Computed values

Calculations on ScFe5Ga7 (Imm2) with DFT-r2SCAN yield an average Bader charge of Sc of 1.54 e, an average Bader charge of Fe of -0.09 e and an average Bader charge of Ga of -0.16 e.